* Ag4PbSiS6 [Cm]: r2SCAN mean interatomic distance between lead and its 4 nearest neighbouring atoms 2.562 Å, mean interatomic distance between silicon and its 4 nearest neighbouring atoms 2.148 Å